DFT (r2SCAN) predicts that CuCoSe₂ (space group #8) has a bulk modulus B of 69 GPa.

DFT (r2SCAN) predicts that NaFe₄Sb₁₂ (space group #1) has a bulk modulus B of 38 GPa. As measured, NaFe4Sb12 (filled skutterudite, Im-3) has a bulk modulus of 85 GPa (compression to 9.5 GPa).

r2SCAN+U gives Mn6Fe2W3O18 (space group P1) a bulk modulus B of 138 GPa.

DFT (r2SCAN) predicts that CrTa₁₇N₉ (space group #1) has a bulk modulus B of 279 GPa.